We ran PET-MAD-S 1.6 (machine-learned potential) on a neutral strontium vacancy (VSr) in SrAl2As2 (space group R-3m, no. 166) (vs. pure elements, 35 atoms/cell) and found that its formation energy is 2.95 eV.
We ran SevenNet-0 (machine-learned potential) on a neutral rubidium vacancy (VRb) in RbBrCl2 (space group P6_3/mmc, no. 194) (vs. pure elements, 32 atoms/cell) and found that its formation energy is 3.62 eV.
We ran r2SCAN on a neutral aluminum self-interstitial (Al_i) in CoAl2 (space group P4/mmm, no. 123) (Al-rich limit, 24-atom supercell) and found that its formation energy is 1.25 eV.
We ran MACE-MPA-0 (machine-learned potential) on a neutral barium vacancy (VBa) in BaPdP (space group P-6m2, no. 187) (vs. pure elements, 24 atoms/cell) and found that its formation energy is 3.50 eV.
When a neutral magnesium vacancy (VMg) in MgAl2Se4 (space group I-4, no. 82) (vs. pure elements, 35 atoms/cell) is calculated with LDA (remark: doubtful: it includes the strain energy of another functional's geometry), the formation energy is 4.72 eV.
We ran HSE06 on neutral indium on the titanium site (InTi) (6-fold site) in Ti3InN2 (space group P6_3/mmc, no. 194) (vs. pure elements, 48 atoms/cell) (remark: doubtful: it includes the strain energy of another functional's geometry) and found that its formation energy is 6.85 eV.
We ran r2SCAN on neutral molybdenum on the tungsten site (MoW) (site 3 of 3) in TaW5Mo4 (space group P4/mmm, no. 123) (vs. pure elements, 40 atoms/cell) and found that its formation energy is 0.03 eV.
We ran r2SCAN+SOC on a neutral Ru-on-Ta antisite in TiTaRu6 (space group P4/mmm) (32-atom cell, from the pure elements) and found that its formation energy is 0.90 eV.
When a neutral Kr interstitial in MgY2Pd3Al4 (space group P-4m2) (30-atom cell, from the pure elements) is calculated with HSE06 (remark: doubtful: it includes the strain energy of another functional's geometry), the formation energy is 5.12 eV.
When neutral arsenic on the lithium site (AsLi) in LiCaAs (space group P4/nmm, no. 129) (vs. pure elements, 24 atoms/cell) is calculated with LDA (remark: doubtful: it includes the strain energy of another functional's geometry), the formation energy is 2.30 eV.
We ran PBEsol on neutral hydrogen in an interstitial position (H_i) in VNi14Ga (space group P4/mmm, no. 123) (vs. pure elements, 32 atoms/cell) and found that its formation energy is -0.25 eV.
When neutral arsenic on the antimony site (AsSb) (site 3 of 5) in In2Al6As3Sb5 (space group R3m, no. 160) (vs. pure elements, 48 atoms/cell) is calculated with SevenNet-0+D3(BJ) (machine-learned potential), the formation energy is -0.57 eV.
We ran MACE-MPA-0 (machine-learned potential) on neutral tin on the niobium site (SnNb) (14-fold site) in Nb6FeSn2 (space group P31m, no. 157) (vs. pure elements, 27 atoms/cell) and found that its formation energy is 0.29 eV.
We ran HSE06 on a neutral oxygen vacancy (VO) (next to 1 Hf and 2 Sn) in HfSnO4 (space group Pmmm, no. 47) (vs. pure elements, 24 atoms/cell) (remark: doubtful: it includes the strain energy of another functional's geometry) and found that its formation energy is 4.68 eV.
We ran r2SCAN+D3(BJ) on a neutral O vacancy (next to 1 Nb) in VNbW2O10 (space group P4mm) (28-atom cell, from the pure elements) (remark: doubtful: it includes the strain energy of another functional's geometry) and found that its formation energy is 5.93 eV.
We ran r2SCAN on a neutral Pb vacancy (site 3 of 6) in Pb6SnSSe6 (space group Cm) (42-atom cell, from the pure elements) and found that its formation energy is 2.01 eV.
When neutral oxygen in an interstitial position (O_i) in Ta11Ru (space group C2/m, no. 12) (Ta-rich limit, 24-atom supercell) is calculated with PBEsol, the formation energy is -3.61 eV.
When a neutral gallium vacancy (VGa) (site 3 of 3) in Y2PdCu3Ga4 (space group P-4m2, no. 115) (vs. pure elements, 30 atoms/cell) is calculated with r2SCAN-L (remark: doubtful: it includes the strain energy of another functional's geometry), the formation energy is 1.47 eV.
When a neutral zinc vacancy (VZn) (site 1 of 2) in Mg2Zn3Te5 (space group I-4m2, no. 119) (vs. pure elements, 30 atoms/cell) is calculated with LDA (remark: doubtful: it includes the strain energy of another functional's geometry), the formation energy is 2.76 eV.
When a neutral palladium vacancy (VPd) in PdZn5 (space group P-62m, no. 189) (Pd-rich limit, 36-atom supercell) is calculated with r2SCAN, the formation energy is 1.95 eV.
When a neutral Nb vacancy (site 4 of 5) in TaNb14Sn (space group P4/mmm) (32-atom cell, from the pure elements) is calculated with TM (remark: doubtful: it includes the strain energy of another functional's geometry), the formation energy is 2.70 eV.
When a neutral Bi vacancy (site 2 of 2) in Rb3KNa2Bi2 (space group P3m1) (32-atom cell, from the pure elements) is calculated with r2SCAN+SOC (remark: doubtful: it includes the strain energy of another functional's geometry), the formation energy is 3.01 eV.
When a neutral Ge-on-P antisite in IrGeP (space group Pmn21) (24-atom cell, from the pure elements) is calculated with r2SCAN+SOC (remark: doubtful: it includes the strain energy of another functional's geometry), the formation energy is 1.22 eV.
We ran SCAN+rVV10 on a neutral sulfur vacancy (VS) (next to 2 Pd and 1 S) in PtPdS4 (space group P2_1/c, no. 14) (vs. pure elements, 24 atoms/cell) (remark: doubtful: it includes the strain energy of another functional's geometry) and found that its formation energy is 2.39 eV.